First-principles data

RPBE + harmonic transition-state theory on rescaled r²SCAN geometries and vibrations run on Pt (space group #225), C(i) migration, CH4 and H2 partial pressures of 1 bar each, dilute-solution approximation, compound formation neglected (remark: the same calculation in r2SCAN missed its lab check on diffusivities; run without spin, though r2SCAN would give the crystal moments) finished: log₁₀ of the permeability Φ (atoms m⁻¹ s⁻¹) at 100 °C = -20.8, log₁₀ of the permeability Φ (atoms m⁻¹ s⁻¹) at 400 °C = 0.9, log₁₀ of the permeability Φ (atoms m⁻¹ s⁻¹) at 800 °C = 11.2
one-shot HSE06 on r²SCAN+rVV10 orbitals and geometries run on free-standing (001) slab of tetragonal (P42/nmc) ZrO2 with 6 cation layers, indexed with a = 3.6 Å, b = 3.6 Å, c = 5.2 Å, 1 × (3 O → 2 N) per face per 26 Å² cell (remark: not checked against measurements; it may have no barrier to the lower form; only metastable; the k-mesh can miss a band edge) finished: E_vac − E_CBM(bulk) averaged over both faces = 1.06 eV
ωB97M-V/SMD//B3LYP-D4 run on silicon nitride wet-etch step in which water, aided by H2SO4, cleaves the Si-N bond of the model cluster SiF3-NHSiH3 in aqueous solution, microsolvated by 3 additional H2O, c(preassociated etchant) = 1 mol/L, associative path (remark: this method missed its lab check) finished: ΔE_elec of the reactant complex vs. separated reactants = -26.6 kJ/mol, TS1 electronic energy relative to the free reactants (Si-O bond forms) = -21.2 kJ/mol, electronic energy ΔE of the first intermediate (an adduct) with the separated reactants as zero = -39.8 kJ/mol, electronic energy of the second transition state (hydrogen transfer) with respect to the isolated reactants = -32.1 kJ/mol, INT2 (adduct) electronic energy relative to infinitely separated reactants = -45.1 kJ/mol, E_el(TS3, Si–O forming) − E_el(separated reactants) = -45.6 kJ/mol
PBE0-D3(BJ) run on gaseous MoHBr3 finished: permanent dipole moment = 0.47 D, energy of the highest-lying occupied molecular orbital = -7.13 eV, calculated ε_LUMO − ε_HOMO = 3.60 eV, E_ZPE = 23.7 kJ/mol, molar entropy under standard conditions of pressure, 298 K = 382 J/(mol K), harmonic IR peak position of the most intense band = 330 cm⁻¹
DFT-HSE06 run on an O vacancy holding two H in amorphous In-Ga-Zn oxide (In:Ga:Zn = 1:3:2), mean over sites (remark: a learned potential made the glass; not checked against measurements; the RPA puts such levels lower in energy) finished: (2+/0) thermodynamic transition level below the conduction band edge = -0.36 eV, trap depth below E_C of the (+2/0) level, after any downhill migration hop in each charge state = -0.19 eV
rev-vdW-DF2 run on reaction Ti(N(CH3)2)4* → Ti(CH3NCH2)(N(CH3)2)3* + H* on Si-terminated C54-TiSi2(111) (remark: this method puts whole depositions too far uphill) finished: reaction energy at infinite separation of the adsorbed species = 0.30 eV
PBEsol on HSE06 geometries run on ZrSiO4 (space group #141), Si monovacancy (V(Si)), charge -1, spin 1/2, about C1 symmetry, nucleus: Zr with 8 O at 1.98 to 2.39 Å, 3.21 Å from the atom with the most spin (remark: the state is in doubt) finished: e²qQ/h (⁹¹Zr) = 28.0 MHz, N↑ − N↓ in the atom's Voronoi cell = -0.002 electrons
DFT-r2SCAN run on polar Pca2₁ phase of ZrO2 with 3.12 cat.% Ca and compensating vacancies on 1.56% of O sites, ε = -2% (biaxial), (001) film, Zr31CaO63 SQS supercell, uniform P reversal, spacer and polar layers trading places (remark: the same calculation in r2SCAN+rVV10 missed its lab check; real films switch at far lower fields) finished: intrinsic E_c from the steepest slope of the path (forward) = 8.1 MV/cm, ideal coercive field from the steepest point of the switching energy profile, backward = 7.0 MV/cm